formula  symmetry  method  remark  formation energy from the elements [eV per atom]
CdHg4Se5  Imm2  DFT-LDA  doubtful: it includes the strain energy of another functional's geometry  -0.23
ZrMgBaSe₄  P4/nbm, tetragonal  DFT-LDA  doubtful: it includes the strain energy of another functional's geometry  -1.40
Zn₂Pd₂MgSr  P-3m1, trigonal  OFR2  -  -0.52
ordered KLiS₀.₅Se₀.₅  P4mm, tetragonal  WC  -  -1.34
Mg5S2SeTe2  R3m  r²SCAN+D3(BJ)-ATM  -  -1.34
HgCsRbTe  F-43m, cubic  DFT (PBEsol)  -  -0.73
Sc3TiIr4  P4/mmm  AM05  doubtful: it includes the strain energy of another functional's geometry  -0.91
In₂S₂Te  I4₁md, tetragonal  AM05  -  -0.47